Within DD-PBE0 on HSE06 geometries, the hydrogen–phosphorus complex (H_i–P_C) in 4H-carborundum [No. 186] (4H polytype, charge +1, spin 1/2, on the hexagonal site of C, about Cs symmetry) (remark: this charge is never the stable one) is found to have a total spin population on the C atoms of 0.25 electrons, a total spin population on the H atoms of 0.36 electrons, a total spin population on the P atoms of 0.11 electrons and a total spin population on the Si atoms of 0.29 electrons.
Within HSE06, C on N's site next to C on Si's site in β-Si3N4 [P63/m] (charge +2, spin 1/2, on the N site with 3 Si at a mean 1.73 Å, about Cs symmetry) is found to have a total spin population on the C atoms of 0.76 electrons, a total spin population on the N atoms of 0.18 electrons and a total spin population on the Si atoms of 0.05 electrons.
Within PBEsol on HSE06 geometries, the tin–carbon complex (Sn_Si–C_Si) in α-quartz silicon(IV) oxide [No. 154] (charge +1, spin 1/2, about C1 symmetry) is found to have a total spin population on the C atoms of 0.00 electrons, a total spin population on the O atoms of 1.01 electrons, a total spin population on the Si atoms of -0.01 electrons and a total spin population on the Sn atoms of 0.00 electrons.
Within r²SCAN on HSE06 geometries, a carbon dopant on an oxygen site in ordered Hf0.5Zr0.5O2 [No. 7] (polar orthorhombic phase, Hf and Zr in alternate (001) planes, charge -1, spin 1/2, on the O site with 2 Hf and 2 Zr at a mean 2.19 Å, about C1 symmetry) (remark: this charge is never the stable one) is found to have a total spin population on the C atoms of 0.66 electrons, a total spin population on the Hf atoms of 0.05 electrons, a total spin population on the O atoms of 0.21 electrons and a total spin population on the Zr atoms of 0.09 electrons.
Ga on Si's site next to interstitial C in diamond cubic Si [Fd-3m] (charge 0, spin 1/2, about C2v symmetry) was studied in DD-PBE0 on HSE06 geometries, where its total spin population on the C atoms equals 0.55 electrons, its total spin population on the Ga atoms equals 0.00 electrons and its total spin population on the Si atoms equals 0.45 electrons.